Calculated properties

Ge, carbon interstitial, at the measured lattice, charge 0, atom: Ge with 4 Ge at 2.47 to 2.56 Å, 3.9 Å from the defect / r2SCAN (remark: the ground state's spin is unsure) / ground-state q$_{Bader}$(Ge): -0.02 e / Δq$_{Bader}$(Ge) relative to the pristine bulk: -0.02 e
tetragonal GeO$_{2}$, vacancy–vacancy defect pair (v$_\text{Ge}$–v$_\text{O}$), charge -2, atom: Ge with 5 O at 1.73 to 1.94 Å, 2.1 Å from the defect / r2SCAN / ground-state q$_{Bader}$(Ge): 2.49 e / Δq$_{Bader}$(Ge) relative to the pristine bulk: -0.09 e